Computed values

Compound & System & Functional & Remark & Result \\
\hline
the aqueous cleavage of the In-O bond of In(OH)2(H2O)-OIn(OH)2(H2O) (a cluster model of In2O3) by oxalic acid & 3 further explicit waters, etchant at 1 mol/L, a path on which the metal first binds the new group & ωB97M-V/SMD//B3LYP-D4 & this method missed its lab check; includes the metal's uptake of water; the metal may hold too few waters; forms with a further bridge, which can be much lower, were left out & electronic energy change on forming the reactant complex from the isolated reactants -174.0 kJ mol⁻¹; electronic energy of transition state 1 (indium–oxygen bond formation) referenced to the infinitely separated reactants -133.0 kJ mol⁻¹; relative electronic energy of IM1 with the bond uncleaved and a new non-water group on the metal center (separated reactants as zero) -198.1 kJ mol⁻¹; electronic energy change from the separated reactants to the second transition state, in which a new In–O bond is formed -169.4 kJ mol⁻¹; ΔEel of INT2 vs. separated reactants (scissile bond intact, new non-aqua ligand on the metal) -223.5 kJ mol⁻¹; relative electronic energy of the product complex (separated reactants set to zero) -176.3 kJ mol⁻¹ \\
AlCl3F* → AlCl2F* + Cl* on Al/Ir-terminated IrAl(110) & - & RPBE//rev-vdW-DF2 & - & activation energy from the adsorbed reactant 0.70 eV \\
clean monoclinic HfO2(001) surface & etch step *HfCl + HCl(g) → *HfCl-Cl + H (on 1 O) (HCl splitting its H-Cl bond; once the site has reacted with 1 HCl), 1.06 nm² cell & transition-state theory on rev-vdW-DF2//r2SCAN+rVV10 & not checked against measurements; the surface is metastable, as it has a lower form & log10(rate/s⁻¹) per free site, from the gas at 1 Torr and 25 °C 4.4; log10(rate/s⁻¹) per free site, from the gas at 1 Torr and 250 °C 3.5; log10(rate/s⁻¹) per free site, from the gas at 1 Torr and 600 °C 3.1; common logarithm of the elementary-step rate constant in s⁻¹ at 25 °C, referenced to the adsorbed state 11.0; common logarithm of the elementary-step rate constant in s⁻¹ at 250 °C, referenced to the adsorbed state 11.3 \\
otherwise H-passivated GaN(0001) slab in which one Sc replaces the nearest like top-layer atom not bonded to the reactive site & reaction NH2* + H* → NH3(g) (recombinative desorption) at two neighbouring top atoms (Ga-NH2 and Ga-H), H on three top atoms in four, 1.05 nm² cell & transition-state theory on RPBE//r2SCAN+rVV10 & r2SCAN+rVV10 missed its lab check on barriers; the products lie above the transition state; the surface rearranged as it relaxed & log10 of the rate coefficient for crossing the barrier, in s⁻¹, at 700 °C 3.1; log10 of the rate coefficient for crossing the barrier, in s⁻¹, at 900 °C 4.9; log10 of the rate coefficient for crossing the barrier, in s⁻¹, at 1100 °C 6.2 \\
La + Au system (two neutral atoms in free space) & lowest electronic state found & scalar-relativistic r2SCAN & - & energy of the next electron configuration found above the lowest at 0.4 Å separation 0.02 eV; energy of the next electron configuration found above the lowest at 0.6 Å separation 0.40 eV; energy of the next electron configuration found above the lowest at 0.7 Å separation 0.36 eV; energy of the next electron configuration found above the lowest at 0.8 Å separation 0.12 eV; energy of the next electron configuration found above the lowest at 0.9 Å separation 0.02 eV; energy of the next electron configuration found above the lowest at 1 Å separation 0.27 eV \\
first intermediate in the aqueous cleavage of the Si-Si bond of Si(GeH3)(SiH3)(OH)-SiH3 (a cluster model of SiGe) by F⁻ & 3 further explicit waters, etchant at 1 mol/L, associative path; at this point: adduct & B3LYP-D4/C-PCM & - & Si–Si distance to the leaving group 2.349 Å; new Si–F bond length 1.802 Å; angle between the newly formed bond and the leaving-group bond 93 ° \\
Ge(110):H (1 H per top Ge) & etch step (*Ge)(*GeH)2GeH + HF(g) + H2O(g) → (*Ge)(*GeH)2GeF + H2(g) + H2O(g) (HF replacing H, with H2O as the proton's relay), 1.36 nm² cell & rev-vdW-DF2//r2SCAN+rVV10 & r2SCAN+rVV10 missed its lab check on barriers & energy barrier from the adsorbed reactants to the transition state 1.35 eV; energy of the transition state with respect to the infinitely separated reactants 0.72 eV; backward activation energy Ea,b (adsorbed products as reference) 1.51 eV \\
O_i defect in amorphous In-Zn oxide, cation ratio In:Zn = 2:1 & - & HSE06 (relaxed in HSE06) & a learned potential made the glass; not checked against measurements, and a related check on crystals missed & site-to-site standard deviation of the 0/-2 thermodynamic transition level 0.16 eV; site-to-site standard deviation of the 0/-1 thermodynamic transition level 0.26 eV; site-to-site standard deviation of the -1/-2 thermodynamic transition level 0.18 eV; std. dev. among sites of the 0/-2 transition energy level w.r.t. the VBM 0.16 eV; std. dev. among sites of the 0/-1 transition energy level w.r.t. the VBM 0.25 eV; std. dev. among sites of the -1/-2 transition energy level w.r.t. the VBM 0.19 eV \\
amorphous InGaO_x (In/Ga = 2/1) & In atom (neighbours O at 2.16, 2.20, 2.24, 2.24 and 2.27 Å; H at 1.90 Å; nearest metal In at 3.27 Å; 1.9 Å from the defect) at an O vacancy holding two H (charge +2; as one H on metal and a hydroxyl; the missing O was bonded to 4 In; nearest metals In at 2.1 Å, In at 2.2 Å, In at 2.3 Å, In at 2.6 Å and In at 3.6 Å) & r²SCAN & such values missed their lab check, which had only other elements; a learned potential made the glass & ¹¹⁵In nuclear quadrupole coupling constant (C_Q) 77 MHz; asymmetry parameter η of the electric field gradient tensor 0.46 \\
O vacancy with added H near the amorphous Al2O3/amorphous InGa3Zn2O8 interface & 0.4 Å into the amorphous Al2O3 from interface 2 & HSE & one site in one model; includes a wider rearrangement of the stack; a lower structure may be missing; the passivant doesn't stay bonded at the defect; not checked against measurements & reaction energy of passivation with H2 as the atomic reservoir, EF at midgap of amorphous InGa3Zn2O8 (negative if exothermic) -1.58 eV \\
single Ca vacancy at the Ca-terminated (111) surface of C15 Al2Ca & top atoms shifted to the lowest form found in the cut's own cell & RPBE & not checked against measurements; this form of the face wouldn't be stable in equilibrium & ΔEf^eff vs. stoichiometric bulk at 300 °C 0.05 eV \\
an isolated pair of neutral F and Ni atoms & lowest electronic state found, relative to the separate atoms & scalar-relativistic LDA & not checked against measurements & interaction potential at an internuclear distance of 0.4 Å 962.3 eV; interaction potential at an internuclear distance of 0.45 Å 666.5 eV; interaction potential at an internuclear distance of 0.5 Å 471.2 eV; interaction potential at an internuclear distance of 0.6 Å 250.1 eV; interaction potential at an internuclear distance of 0.7 Å 141.5 eV; interaction potential at an internuclear distance of 0.8 Å 82.72 eV \\
bare Si(111), with adatoms and rest atoms (2×2) & reacted HfCl4 (split into Cl3Hf (on Si) and Cl (on Si)), coverage 0.65 per nm² & r2SCAN on r2SCAN+rVV10 geometries & the real surface's full reconstruction is left out; other products may be lower & vacuum-level shift upon adsorption (vs. the adsorbate-free surface) 0.43 eV \\
Na + Cl system (two neutral atoms in free space) & lowest electronic state found, relative to the separate atoms & scalar-relativistic Hartree-Fock & not checked against measurements & interaction potential at an internuclear distance of 0.4 Å 910.7 eV; interaction potential at an internuclear distance of 0.45 Å 699.8 eV; interaction potential at an internuclear distance of 0.5 Å 526.9 eV; interaction potential at an internuclear distance of 0.6 Å 294.9 eV; interaction potential at an internuclear distance of 0.7 Å 173.1 eV; interaction potential at an internuclear distance of 0.8 Å 107.5 eV \\
solid W(iPr-amd)(C5Me5)(NtBu) & molecular crystal, space group Pnma, 4 formula units per primitive cell & rev-vdW-DF2 & - & d_avg(W–N) 2.028 Å; d_avg(W–C) 2.356 Å; min. intermol. H-H dist. 2.00 Å; min. intermol. C-C dist. 3.26 Å; closest intermolecular C···H contact 2.76 Å \\
gaseous WCl5(NHMe2)⁻ & anion of: pentachloro(dimethylamine)tungsten & ωB97M-V//ωB97X-D3(BJ) & - & ground-state spin multiplicity (2S + 1) 3 \\